First-principles data

crystal & symmetry & case & method & remark & theoretical bandgap energy [eV] \\
\hline
Pt6Cu5Sb & Immm & (001) surface, 17.8 Å film & HSE06 & - & 0.00 \\
TlInSc2O4 & Cm & - & HSE06 & - & 2.50 \\
tetragonal Sc$_{5}$Co$_{4}$Cu & P4/mmm & (101)-oriented surface, film 12.0 angstroms in thickness & HSE06 & - & 0.00 \\
orthorhombic NbRu$_{5}$ & Cmmm & (100)-oriented surface, film 5.7 angstroms in thickness & r2SCAN & - & 0.00 \\
orthorhombic Nb$_{8}$Cu & Fmmm & - & HSE06 & - & 0.00 \\
hexagonal LaCo$_{2}$ & P6/mmm & (11$\bar{2}$0)-oriented surface, film 3.9 angstroms in thickness & HISS & - & 0.00 \\
monoclinic CuBiO$_{3}$ & P2$_{1}$/c & (001)-oriented surface, film 8.4 angstroms in thickness & HSE06 & - & 1.97 \\
hexagonal Ba$_{2}$AgAuAs$_{2}$ & P$\bar{6}$m2 & - & r2SCAN & - & 0.00 \\
monoclinic Ru$_{6}$CuIr$_{2}$Co$_{6}$ & Cm & - & HSE06 & not the ground state & 0.00 \\
BaRuCoO5 & C2/c & - & HSE06 & doubtful & 1.54 \\
ScPd2Cu & I4/mmm & (100) surface, 4.0 Å film & HSEsol & - & 0.00 \\
monoclinic AgTl$_{2}$CrCl$_{6}$ & C2/m & (010)-oriented surface, film 6.9 angstroms in thickness & HSE06 & - & 2.95 \\
tetragonal WRu$_{3}$ & I4/mmm & - & HSE06 & - & 0.00 \\
hexagonal LaAu$_{2}$In & P6$_{3}$/mmc & - & PBEsol & - & 0.00 \\
tetragonal NaCd$_{2}$InS$_{4}$ & I$\bar{4}$2m & (100)-oriented surface, film 12.1 angstroms in thickness & HSE06 & - & 2.28 \\
rhombohedral Hf$_{2}$TiVN$_{4}$ & R$\bar{3}$m & - & r2SCAN & - & 0.00 \\